Computed values

Pt-Ag-Cu-Al compound PtAgCuAl (space group Pmmm), +0.8% biaxial strain parallel to (001) by DFT (LDA) -> density of states N(E) averaged over approximately E<sub>F</sub> ± 0.2 eV 0.365 states/eV per atom, average electron speed at the Fermi level 7.142 10⁵ m/s, strain-induced change in total energy 1.360 meV/atom, mean biaxial stress (tension positive) 1.868 GPa
Pd-Cu-Sn compound Pd<sub>2</sub>Cu<sub>2</sub>Sn (space group C2/m), +3% biaxial strain parallel to (001) by DFT-HSE06 -> density of states N(E) averaged over approximately E<sub>F</sub> ± 0.2 eV 0.295 states/eV per atom
Hf-Mn compound Hf<sub>2</sub>Mn (space group I4/mmm) by vdW-DF-cx -> density of states N(E) averaged over approximately E<sub>F</sub> ± 0.2 eV 1.447 states/eV per atom, average electron speed at the Fermi level 2.512 10⁵ m/s, Voigt–Reuss–Hill shear modulus 39.84 GPa, Young's modulus (Voigt–Reuss–Hill average) 109.3 GPa, second-order elastic constant C<sub>11</sub> 261.2 GPa, second-order elastic constant C<sub>12</sub> 81.11 GPa
As1 In3 Sb2 (space group Cm), +0.8% [010] uniaxial strain by DFT-r2SCAN -> density of states N(E) averaged over approximately E<sub>F</sub> ± 0.2 eV 0.378 states/eV per atom
Co-Ag-Cu-Al compound Co<sub>2</sub>AgCuAl<sub>6</sub> (space group P3m1) by rMS-RPBEl -> density of states N(E) averaged over approximately E<sub>F</sub> ± 0.2 eV 0.352 states/eV per atom
Al1 B1 Ga3 Sb5 (space group R3m), (0001) plane strained biaxially by +3%, remaining dimensions unchanged by DFT (LDA) -> density of states N(E) averaged over approximately E<sub>F</sub> ± 0.2 eV 0.050 states/eV per atom
D022 VPt<sub>3</sub> (space group I4/mmm), +1.5% biaxial strain parallel to (100) by DFT (LDA) -> density of states N(E) averaged over approximately E<sub>F</sub> ± 0.2 eV 0.944 states/eV per atom, average electron speed at the Fermi level 3.095 10⁵ m/s, spin polarization around the Fermi energy 26.93 %, highest spin moment of any atom 0.568 μB [experiment: unstrained VPt3 (phase not stated): ordered moment = 1 μB (for V, 1.7 K, atomically ordered)]
calcium zinc bismuth antimonide CaZnBiSb (space group I4/mmm), -0.5% biaxial strain parallel to (100) by DFT-PBEsol -> density of states N(E) averaged over approximately E<sub>F</sub> ± 0.2 eV 0.218 states/eV per atom, strain-induced change in total energy 0.182 meV/atom, mean biaxial stress (tension positive) -0.209 GPa
HfMnRhCo (space group F-43m) by OFR2 -> density of states N(E) averaged over approximately E<sub>F</sub> ± 0.2 eV 0.366 states/eV per atom, average electron speed at the Fermi level 3.924 10⁵ m/s, spin polarization around the Fermi energy 66.04 %, highest spin moment of any atom 3.685 μB
Pd2Ge (space group P-62m), on the lattice of Ni2Ge by DFT-r2SCAN -> density of states N(E) averaged over approximately E<sub>F</sub> ± 0.2 eV 0.182 states/eV per atom
calcium nickel oxide Ca<sub>2</sub>Ni<sub>2</sub>O<sub>5</sub> (space group P4/mmm), +3.6% biaxial strain parallel to (110) by DFT-PBEsol -> density of states N(E) averaged over approximately E<sub>F</sub> ± 0.2 eV 0.577 states/eV per atom, strain-induced change in total energy 23.02 meV/atom, mean biaxial stress (tension positive) 8.986 GPa
Ta3Os (space group Pm-3n), +1.5% uniaxial strain along [110] by MS2 -> density of states N(E) averaged over approximately E<sub>F</sub> ± 0.2 eV 0.586 states/eV per atom